With PBEsol, we obtain for intermetallic PtNi4Cu4 (I4/mmm, tetragonal) a computed band gap of 0.0 eV. With PBEsol, we obtain for the (110) surface of AgSnSb (F-43m) (11.9 Å film) a surface energy of 0.5 J/m2.